Calculated properties

At the one-shot HSE06 on r2SCAN+rVV10 orbitals and geometries level, a substrate-free Hf₀.₅Zr₀.₅O₂ film with a thickness of 6 cation layers, cut parallel to the (001) plane of the polar Pca21 crystal (polar axis c, Hf and Zr in alternate planes, with 1 × (NH2⁻ added on the positive face and H⁺ added on the negative face) per 26 Å² cell) (remark: not checked against measurements; rough, as the bare film leaves this phase) shows a reaction energy relative to the bare film per pair of charges added to the surfaces, with uptake of NH₃ (negative if favorable) of -0.154 eV.
According to PBEsol on r2SCAN+rVV10 geometries, a substrate-free HfO₂ film 8 cation layers thick, cut parallel to the (100) plane of the tetragonal P42/nmc crystal (indexed on a 3.6 × 3.6 × 5.2 Å cell, with 1 × (O replaced by 2 Cl) on each face per 37 Å² cell) (remark: not checked against measurements; it may have no barrier to the lower form; rough, as the bare film leaves this phase; only metastable) has an energy of the exchange reaction between the bare film and HCl, evolving H₂O, per O replaced by 2 Cl (negative if exothermic) of -1.645 eV.
At the LDA on r2SCAN+rVV10 geometries level, a substrate-free ZrO₂ film with a thickness of 6 cation layers, cut parallel to the (001) plane of the polar Pca21 crystal (polar axis c, at +3% biaxial strain, with 1 × (OH⁻ added on the positive face and H⁺ added on the negative face) per 28 Å² cell) (remark: not checked against measurements; includes the effect of the field from its faces' net charge; rough, as the bare film leaves this phase) shows a reaction energy relative to the bare film per pair of charges added to the surfaces, with uptake of H₂O (negative if favorable) of -0.389 eV.